Computed values

When a neutral Rh vacancy defect in AuIn₃Rh₂Y₃ (P31m, #157) (27-atom cell) is calculated with rVV10, the mean density of states in a window of roughly ±0.4 eV centred on EF is 0.657 states/eV per atom.

When Cr₄MgMnSe₈ (I4̄m2, #119) is calculated with evGW@r2SCAN, the calculated width of the largest electronic gap close to EF is 2.165 eV and the calculated energy gap between occupied and unoccupied states is 2.165 eV.